r2SCAN on HSE06 geometries predicts that a Cu-on-Ti substitution (Cu_{Ti}) in anatase (TiO₂) (q = +2, S = 5/2, approximate Cs symmetry) (remark: a lower, rearranged state exists) has a net spin on all the Cu atoms of 1.02 electrons, a net spin on all the O atoms of 4.10 electrons and a net spin on all the Ti atoms of -0.12 electrons. ωB97M-V//ωB97X-D3(BJ) gives gaseous VI3 (name: vanadium triiodide) a change in the anion's energy on relaxing from the neutral's geometry of -0.48 eV. DFT-r2SCAN gives an O atom (bonded to 1 In, 1 Ga and 2 Zn; 3.78 Å from the defect) at interstitial H (charge +1; as a hydroxyl; nearest metals In at 2.3 Å, Zn at 2.4 Å, Zn at 2.4 Å, Ga at 2.7 Å and In at 2.8 Å) in InGaZnO₄ quenched into the amorphous state at 3 K ps⁻¹ (remark: such values missed their lab check; a learned potential made the glass; includes a lasting rearrangement of the glass) a quadrupole coupling C_Q of ¹⁷O of -2.61 MHz and a field-gradient asymmetry η of 0.50. RPBE + a Boltzmann size-effect model predicts that L12 AlZr₃ (Fuchs–Sondheimer p = 0, no grain-boundary scattering, averaged over orientations) (remark: not checked against measurements; its bulk resistivity comes from a calculation that missed its lab check) has a thin-film resistivity at 295 K (5 nm thick) of 49.1 μΩ cm, a thin-film resistivity at 295 K (10 nm thick) of 41.6 μΩ cm, a thin-film resistivity at 295 K (20 nm thick) of 37.9 μΩ cm and a thin-film resistivity at 295 K (50 nm thick) of 35.9 μΩ cm. rev-vdW-DF2 predicts that an antiparallel bilayer of SnSe2 midway between AbC AcB and AbC BaC stacking (sites lettered from the bottom, anions in capitals) (remark: not checked against measurements; sensitive to the choice of valence shells) has an energy relative to AbC AcB stacking of 25.88 meV per unit cell and an interlayer spacing between the facing atomic planes of 3.060 Å. transition-state theory on ωB97M-V//r2SCAN+rVV10 predicts that the reaction O-H* + Hf(MeCp)2Me2 → O-Hf(MeCp)2Me* + CH4 (Hf(MeCp)2Me2 = dimethylbis(methylcyclopentadienyl)hafnium) at a full inhibitor layer of butanethiol (bound by BuSH + OH* → C4H9S* + H2O; 3.3 per nm²) on a-HfO₂ with a surface OH coverage of 6.7 per nm² (1.19 nm² supercell, gas pressure 10 Pa) (remark: not checked against measurements; a surface atom is drawn up, over an unknown barrier; an unconfirmed saddle; one patch of a glass that a learned potential made; with estimated vibrations) has a log10 of the net rate per site in s⁻¹, ignoring competing reactions (150 °C) of -20.2, a log10 of the net rate per site in s⁻¹, ignoring competing reactions (250 °C) of -17.0 and a log10 of the net rate per site in s⁻¹, ignoring competing reactions (350 °C) of -14.7. RPBE ΔSCF on r2SCAN+rVV10 geometries gives a C atom (bonded to 3 H and N; one of 6 alike) of intact adsorbed Al(NMe2)3 on Ru(0001) (clean surface) (adsorbed at a surface density of 0.99 × 10¹⁴ per cm²) (remark: its lab check passed, but had no case like this) a core-level C 1s binding energy (from the Fermi level, calibrated to one measured line) of 285.39 eV. DD-PBE0 on HSE06 geometries gives Ir in an interstitial position (Irᵢ) in diamond cubic Si [No. 227] (charge 0, spin 1/2, about Cs symmetry, nucleus: Si with 4 Si at 2.35 to 2.37 Å, 3.8 Å from the atom with the most spin, mean of 2 alike) a net spin on the atom (in its Voronoi cell) of 0.015 electrons. rev-vdW-DF2//PBE0-D3(BJ) gives the gas-phase reaction Cu(hfac)(cod) → Cu(cod) + hfac (cod: 1,5-cyclooctadiene, hfac: hexafluoroacetylacetonate) (remark: not checked against measurements) a reaction enthalpy at 298 K of 492.0 kJ/mol. ωB97M-V//ωB97X-D3(BJ) gives the gas-phase dissociative ionization e⁻ + AlMe3(PH3) → AlMe3⁺ + PH3 + 2 e⁻ (remark: not checked against measurements) a thermochemical threshold energy at 0 K of 9.26 eV. ωB97M-V//r2SCAN+rVV10 predicts that the reaction Sc* + 3 F* + SiI4(g) → Sc vacancy + ScF2I(g) + SiFI3(g) at a top Sc atom (originally bonded to 5 F) on fivefold site of ScF₃(100) (simulation cell with a 1.62 nm² cross-section parallel to the surface) (remark: r2SCAN+rVV10 missed its lab check on which materials etch; the vacancy's form may be peculiar to r2SCAN+rVV10) has an overall reaction energy per atom removed of 5.06 eV. DFT-HSE06 gives an O vacancy (charge +1; the missing O was bonded to 1 In, 1 Ga and 1 Zn; nearest metals Ga at 1.9 Å, Zn at 2.1 Å, Zn at 2.6 Å, In at 3.0 Å and Ga at 3.7 Å) in non-crystalline In–Ga–Zn oxide with [In]:[Ga]:[Zn] = 2:1:2 (remark: not checked against measurements; a learned potential made the glass) an energy relative to the mean of the two neighbouring charge states (positive if this form is never stable) of 0.60 eV. PBE0-D3(BJ) predicts that gaseous Y(acnac)3 (acnac: 4-methylamino-3-penten-2-onato) has a dipole moment of 2.13 D, a HOMO energy of -5.68 eV, a calculated HOMO-LUMO gap of 4.81 eV, a zero-point energy of 1204.0 kJ/mol, a standard entropy at 298 K of 818 J/(mol K) and a harmonic wavenumber of the strongest infrared band of 1574 cm-1. optB88-vdW//r2SCAN+rVV10 gives the reaction [C7H17NO2Si]H* + Hf(NMe2)4 → [C7H17NO2Si]Hf(NMe2)3* + HNMe2 (Hf(NMe2)4 = tetrakis(dimethylamido)hafnium) at a full inhibitor layer of (3-aminopropyl)triethoxysilane (bound by APTES + H* → SiC7H18NO2* + C2H6O; 1.4 per nm²), less one molecule per cell, on amorphous SiO2 with 4.1 OH per nm² (1.45 nm² cell) (remark: not checked against measurements; one patch of a glass that a learned potential made; the slab has a lower form) a transition-state energy (relative to the separated reactants) of -0.49 eV. DFT-r2SCAN gives a free-standing 0.73 nm thick (110) film of Au [Fm-3m] (5 atomic layers, 300 K, current along [001]) (remark: not checked against measurements) a ballistic conductance per width of 7.12 G₀/nm, a ballistic conductance per cross-sectional area of 0.756 ×10¹⁵ S/m², a ratio to the bulk's ballistic conductance per area of 0.871 and a ratio to the bulk's conductivity (at the same constant relaxation time) of 0.731. rev-vdW-DF2//r2SCAN+rVV10 gives MoCl5 adsorbed on amorphous MoO₃ with 4.1 OH/nm² (model of the native oxide on Mo) (cell footprint 1.46 nm²) (remark: not checked against measurements; one patch of a glass that a learned potential made) a molecular adsorption energy (negative if bound) of -1.00 eV.